[CCSD(T)//ωB97X-D3(BJ)] gas-phase ion-pair formation e⁻ + InMe3(OMe2) → InMe3⁻ + Me2O⁺ + e⁻ (remark: not checked against measurements): thermochemical threshold at 0 K = 10.22 eV
[r2SCAN+rVV10] a 4-atom Pt cluster on hydroxylated monoclinic HfO2(-111), with 2.3 terminal OH and 2.3 bridging OH per nm², lowest flat-lying form: shortest Pt-Pt internuclear distance in the cluster = 2.46 Å, shortest bond length to surface O = 2.06 Å, cluster charge by Bader (QTAIM) partitioning = -0.20 e, m_s of the cluster (Hirshfeld, net) = 0.0 μ_B, adhesion energy of the cluster to the support, without cluster relaxation energy (positive = attractive) = 5.67 eV
[ωB97M-V/C-PCM//B3LYP-D4] the aqueous oxidation of the Si-H bond of SiH-H on an edge of a ten-atom cage cut from silicon and capped with H, as on a (100) face (a cluster model of silicon) by H2O2 with HF, 3 further explicit waters, etchant at 1 mol/L, its parts already together, one-step oxidation (remark: this method missed its lab check): Gibbs free energy of the reactant complex relative to the separated reactants at 25 °C = 29.6 kJ/mol, G(TS) − G(separated reactants) at 25 °C for the step that forms Si–O and H–O, breaks Si–H and O–O and transfers 4 H = 146.9 kJ/mol, Gibbs free energy change from the separated reactants to the product complex at 25 °C = -389.7 kJ/mol
[B3LYP-D4/C-PCM] the first transition state in the aqueous cleavage of the Si-Ge bond of Si(GeH3)(OH)2-GeH3 (a cluster model of SiGe) by OH⁻, 2 further explicit waters, etchant at 1 mol/L, associative path; at this point: Si-O forms: r(Si–Ge_leaving) = 2.384 Å, imaginary frequency (absolute value) = 68 1/cm, forming Si–O bond distance = 2.564 Å, entering group–reaction centre–leaving group angle = 76 deg